DFT results

[ωB97M-V/SMD//B3LYP-D4 with 12 explicit outer waters] aqueous half-reaction [Mn(NH3)4(H2O)2]³⁺ + e⁻ ⇌ [Mn(NH3)4(H2O)2]²⁺ (remark: the method's mean absolute error on like measurements is 0.19 V): standard-state reduction potential referenced to SHE = 1.01 V
[r2SCAN ΔSCF on r2SCAN+rVV10 geometries] bare Rh(111) surface, C atom (in C10H10Co2O4; bonded to C and 2 Co, and to 3 Rh of the surface) of reacted dicobalt hexacarbonyl tert-butylacetylene (split into C10H10Co2O4 (on Rh) and 2 × CO (on Rh)), areal coverage of 1.01 per square nanometer (remark: not checked against measurements; other products may be lower): core-level C 1s binding-energy shift (relative to C bonded to H, C and 2 Co in gaseous CCTBA, after adding the adsorbate-free surface's work function) = -1.07 eV, initial-state part of the C 1s shift (relative to C bonded to H, C and 2 Co in gaseous CCTBA, after adding the adsorbate-free surface's work function) = 1.34 eV, final-state (screening) part of the C 1s shift (relative to C bonded to H, C and 2 Co in gaseous CCTBA, after adding the adsorbate-free surface's work function) = -2.41 eV